Crystal; Case; Theory; Remark; Result
isolated neutral Tc–Sn atom pair; spin treatment: unrestricted, state: lowest found; scalar-relativistic LDA; unlike r2SCAN's; net number of unpaired spins (1.5 Å apart) 1
an isolated pair of neutral Ga and Ta atoms; lowest electronic state found, spin-unrestricted; scalar-relativistic MP2; unlike r2SCAN's; "net number of unpaired spins (1.5 Å apart) 0.00; net number of unpaired spins (1.6 Å apart) 0.00; net number of unpaired spins (2 Å apart) 0.00; net number of unpaired spins (2.2 Å apart) 0.00"
isolated neutral Ne–Al atom pair; spin treatment: unrestricted, state: lowest found; scalar-relativistic r²SCAN; -; "net number of unpaired spins (1.5 Å apart) 1; net number of unpaired spins (1.6 Å apart) 1; net number of unpaired spins (1.8 Å apart) 1; net number of unpaired spins (2 Å apart) 1; net number of unpaired spins (2.2 Å apart) 1; net number of unpaired spins (2.4 Å apart) 1"
isolated neutral Cr–La atom pair; spin treatment: unrestricted, state: lowest found; scalar-relativistic LDA; unlike r2SCAN's; net number of unpaired spins (0.4 Å apart) 3
an isolated pair of neutral F and La atoms; lowest electronic state found, spin-unrestricted; scalar-relativistic ωB97M-V; unlike r2SCAN's; "net number of unpaired spins (0.7 Å apart) 0.00; net number of unpaired spins (1 Å apart) 0.00; net number of unpaired spins (1.1 Å apart) 0.00"
isolated neutral O–Ti atom pair; spin treatment: unrestricted, state: lowest found; scalar-relativistic r²SCAN; -; "net number of unpaired spins (0.9 Å apart) 2; net number of unpaired spins (1 Å apart) 2; net number of unpaired spins (1.1 Å apart) 2; net number of unpaired spins (1.2 Å apart) 2; net number of unpaired spins (1.3 Å apart) 2; net number of unpaired spins (1.4 Å apart) 2"
isolated neutral Li–Sr atom pair; spin treatment: unrestricted, state: lowest found; scalar-relativistic LDA; unlike r2SCAN's; "net number of unpaired spins (1.4 Å apart) 1; net number of unpaired spins (1.5 Å apart) 1; net number of unpaired spins (1.6 Å apart) 1"
isolated neutral Cl–Lu atom pair; spin treatment: unrestricted, state: lowest found; scalar-relativistic r²SCAN; -; "net number of unpaired spins (1.5 Å apart) 0.00; net number of unpaired spins (1.6 Å apart) 0.00; net number of unpaired spins (1.8 Å apart) 0.00; net number of unpaired spins (2 Å apart) 0.00"
isolated neutral B–Nb atom pair; spin treatment: unrestricted, state: lowest found; scalar-relativistic MP2; unlike r2SCAN's; "net number of unpaired spins (1.5 Å apart) 0.00; net number of unpaired spins (1.6 Å apart) 0.00"
isolated neutral Mg–Zr atom pair; spin treatment: unrestricted, state: lowest found; scalar-relativistic r²SCAN; spin-contaminated, so the true ground state's may differ; "net number of unpaired spins (1.3 Å apart) 4; net number of unpaired spins (1.4 Å apart) 4; net number of unpaired spins (1.5 Å apart) 4; net number of unpaired spins (1.8 Å apart) 4; net number of unpaired spins (2 Å apart) 4"
isolated neutral Y–Ir atom pair; spin treatment: unrestricted, state: lowest found; scalar-relativistic Hartree-Fock; unlike r2SCAN's; net number of unpaired spins (0.4 Å apart) 4
an isolated pair of neutral V and Tl atoms; lowest electronic state found, spin-unrestricted; scalar-relativistic ωB97M-V; unlike r2SCAN's; "net number of unpaired spins (1.1 Å apart) 2; net number of unpaired spins (1.4 Å apart) 6; net number of unpaired spins (2.2 Å apart) 4; net number of unpaired spins (2.4 Å apart) 4"
isolated neutral Li–Tl atom pair; spin treatment: unrestricted, state: lowest found; scalar-relativistic r²SCAN; -; "net number of unpaired spins (0.9 Å apart) 2; net number of unpaired spins (1 Å apart) 2; net number of unpaired spins (1.1 Å apart) 2; net number of unpaired spins (1.2 Å apart) 2; net number of unpaired spins (1.3 Å apart) 2; net number of unpaired spins (1.4 Å apart) 2"
an isolated pair of neutral Ar and Lu atoms; lowest electronic state found, spin-unrestricted; scalar-relativistic Hartree-Fock; unlike r2SCAN's; "net number of unpaired spins (0.9 Å apart) 3; net number of unpaired spins (1 Å apart) 5; net number of unpaired spins (1.1 Å apart) 5"
isolated neutral S–Ca atom pair; spin treatment: unrestricted, state: lowest found; scalar-relativistic CCSD(T); unlike r2SCAN's; "net number of unpaired spins (0.7 Å apart) 2; net number of unpaired spins (1.1 Å apart) 0.00"
an isolated pair of neutral Ca and La atoms; lowest electronic state found, spin-unrestricted; scalar-relativistic r²SCAN; -; "net number of unpaired spins (1.4 Å apart) 5; net number of unpaired spins (1.5 Å apart) 3; net number of unpaired spins (1.6 Å apart) 3; net number of unpaired spins (1.8 Å apart) 3; net number of unpaired spins (2 Å apart) 3; net number of unpaired spins (2.2 Å apart) 3"
isolated neutral Ar–Pt atom pair; spin treatment: unrestricted, state: lowest found; scalar-relativistic r²SCAN; -; "net number of unpaired spins (0.3 Å apart) 0.00; net number of unpaired spins (0.35 Å apart) 0.00; net number of unpaired spins (0.4 Å apart) 0.00; net number of unpaired spins (0.45 Å apart) 0.00; net number of unpaired spins (0.5 Å apart) 0.00; net number of unpaired spins (0.6 Å apart) 0.00"
an isolated pair of neutral Be and Mo atoms; lowest electronic state found, spin-unrestricted; scalar-relativistic LDA; unlike r2SCAN's; net number of unpaired spins (1.6 Å apart) 2
isolated neutral Fe–Xe atom pair; spin treatment: unrestricted, state: lowest found; scalar-relativistic r²SCAN; -; "net number of unpaired spins (1.3 Å apart) 2; net number of unpaired spins (1.4 Å apart) 2; net number of unpaired spins (1.5 Å apart) 2; net number of unpaired spins (1.6 Å apart) 2; net number of unpaired spins (1.8 Å apart) 2; net number of unpaired spins (2 Å apart) 4"
an isolated pair of neutral Y and In atoms; lowest electronic state found, spin-unrestricted; scalar-relativistic PBE0; unlike r2SCAN's; "net number of unpaired spins (1.1 Å apart) 4; net number of unpaired spins (1.4 Å apart) 0.00"
isolated neutral Li–Bi atom pair; spin treatment: unrestricted, state: lowest found; scalar-relativistic Hartree-Fock; unlike r2SCAN's; net number of unpaired spins (1.5 Å apart) 2
isolated neutral He–O atom pair; spin treatment: unrestricted, state: lowest found; scalar-relativistic LDA; unlike r2SCAN's; net number of unpaired spins (1.3 Å apart) 0.00
isolated neutral O–Lu atom pair; spin treatment: unrestricted, state: lowest found; scalar-relativistic r²SCAN; -; "net number of unpaired spins (0.5 Å apart) 3; net number of unpaired spins (0.6 Å apart) 3; net number of unpaired spins (0.7 Å apart) 1; net number of unpaired spins (0.8 Å apart) 1; net number of unpaired spins (0.9 Å apart) 1; net number of unpaired spins (1 Å apart) 1"
isolated neutral Li–Ta atom pair; spin treatment: unrestricted, state: lowest found; scalar-relativistic r²SCAN; -; "net number of unpaired spins (1 Å apart) 0.00; net number of unpaired spins (1.1 Å apart) 0.00; net number of unpaired spins (1.2 Å apart) 0.00; net number of unpaired spins (1.3 Å apart) 0.00; net number of unpaired spins (1.4 Å apart) 0.00; net number of unpaired spins (1.5 Å apart) 0.00"
an isolated pair of neutral Cl and Ru atoms; lowest electronic state found, spin-unrestricted; scalar-relativistic r²SCAN; -; "net number of unpaired spins (0.8 Å apart) 1; net number of unpaired spins (0.9 Å apart) 1; net number of unpaired spins (1 Å apart) 3; net number of unpaired spins (1.1 Å apart) 3; net number of unpaired spins (1.2 Å apart) 3; net number of unpaired spins (1.3 Å apart) 3"
isolated neutral H–Ta atom pair; spin treatment: unrestricted, state: lowest found; scalar-relativistic r²SCAN; -; "net number of unpaired spins (0.3 Å apart) 6; net number of unpaired spins (0.35 Å apart) 6; net number of unpaired spins (0.4 Å apart) 6; net number of unpaired spins (0.45 Å apart) 4; net number of unpaired spins (0.5 Å apart) 4; net number of unpaired spins (0.6 Å apart) 2"
isolated neutral Cl–W atom pair; spin treatment: unrestricted, state: lowest found; scalar-relativistic r²SCAN; -; "net number of unpaired spins (0.7 Å apart) 3; net number of unpaired spins (0.8 Å apart) 3; net number of unpaired spins (0.9 Å apart) 1; net number of unpaired spins (1 Å apart) 1; net number of unpaired spins (1.1 Å apart) 1; net number of unpaired spins (1.2 Å apart) 1"
isolated neutral Y–Xe atom pair; spin treatment: unrestricted, state: lowest found; scalar-relativistic Hartree-Fock; unlike r2SCAN's; "net number of unpaired spins (0.5 Å apart) 5; net number of unpaired spins (1.2 Å apart) 5; net number of unpaired spins (1.3 Å apart) 5"
an isolated pair of neutral Zn and Y atoms; lowest electronic state found, spin-unrestricted; scalar-relativistic PBE0; unlike r2SCAN's; "net number of unpaired spins (0.25 Å apart) 1; net number of unpaired spins (0.6 Å apart) 3; net number of unpaired spins (1.3 Å apart) 1; net number of unpaired spins (1.4 Å apart) 1; net number of unpaired spins (2.6 Å apart) 1"
an isolated pair of neutral Mn and In atoms; lowest electronic state found, spin-unrestricted; scalar-relativistic r²SCAN; spin-contaminated, so the true ground state's may differ; "net number of unpaired spins (1.6 Å apart) 4; net number of unpaired spins (1.8 Å apart) 4; net number of unpaired spins (2 Å apart) 4; net number of unpaired spins (2.2 Å apart) 4; net number of unpaired spins (2.4 Å apart) 4; net number of unpaired spins (2.6 Å apart) 4"
isolated neutral Y–Ta atom pair; spin treatment: unrestricted, state: lowest found; scalar-relativistic r²SCAN; -; "net number of unpaired spins (0.8 Å apart) 0.00; net number of unpaired spins (0.9 Å apart) 2; net number of unpaired spins (1 Å apart) 2; net number of unpaired spins (1.1 Å apart) 2; net number of unpaired spins (1.2 Å apart) 2; net number of unpaired spins (1.3 Å apart) 2"
isolated neutral Ca–V atom pair; spin treatment: unrestricted, state: lowest found; scalar-relativistic LDA; unlike r2SCAN's; net number of unpaired spins (1.5 Å apart) 3